low-density non-crystalline InGaZnO4 (mass density 5.24 g/cm³), O atom (neighbours Ga at 1.96 Å (which has 3 O), In at 2.15 Å (5 O), In at 2.29 Å (6 O), In at 2.33 Å (6 O); 3.37 Å from the defect) at an O vacancy holding one H (charge 0; as H on metal; the missing O was bonded to 2 Ga and 1 Zn; nearest metals Ga at 1.8 Å, Ga at 2.0 Å, Zn at 2.3 Å, In at 3.4 Å and In at 3.9 Å) / HSE06 on r²SCAN geometries (remark: a learned potential made the glass; it may ionize in a larger cell; this form is never the stable one in HSE06) / spin-up minus spin-down s-electron count in the atomic PAW sphere: 0.010 electrons / l = 1 projected spin population in the atom's PAW augmentation sphere: 0.059 electrons